* ordered Hf0.25Ti0.75Si in No. 26: r2SCAN+rVV10 volume 15.3 Å³/atom
* CaPtGa5 in No. 123, Ga-site Cd (CdGa) (12-fold site), on 1 of 20 sublattice sites: SCAN+rVV10 (remark: doubtful: it includes the strain energy of another functional's geometry) substitution energy 0.18 eV